Simulation summary

| Crystal | Space group | Functional | Result |
|---|---|---|---|
| half-Heusler NbRuSb | - | r²SCAN | gap slope with pressure -4.0 meV/GPa; calculated gap slope with log volume 0.72 eV; calculated least direct gap slope with log volume 0.30 eV; hydrostatic bulk modulus 182 GPa |
| Ba3Mg7Zn4 | C2/m | r²SCAN | nearest neighbours (Mg–Zn) 2.85 Å; nearest neighbours (Ba–Zn) 3.39 Å |
| YHfP₂ | R3̄m | r²SCAN | colour CIELAB (L*) 63; colour CIELAB (a*) 0.00; colour CIELAB (b*) -8; colour CIELAB (C*) 8 |
| CaPdGaSn | R3m | r²SCAN | permittivity at 633 nm (ε1) -6.2; permittivity at 633 nm (ε2) 14 |